Calculated properties

Calculations on chromium grain boundary diffusion in fcc gold at the Σ9 (221)[1-10] symmetric tilt GB with RPBE (remark: the same calculation in r2SCAN missed its lab check) yield an energy barrier for migration along [1-10] of the pair formed by Cr on an Au site and an Au vacancy of 0.60 eV and an energy barrier for migration along [11-4] of the pair formed by Cr on an Au site and an Au vacancy of 0.67 eV.